| Compound | Space group | Functional | Remark | Formation energy referenced to the P63/m phases of SiSb$_{2}$O$_{7}$ and SiAs$_{2}$O$_{7}$ [meV per atom] |
|---|---|---|---|---|
| Si2Sb3AsO14 | P3 | SevenNet-0 (machine-learned potential) | doubtful: the cell and its end members may not have kept one structure | 5.264 |
| trigonal As$_{3}$O$_{14}$SbSi$_{2}$ | P3 | PBE+D2 | doubtful: it includes the strain energy of another functional's geometry | 7.485 |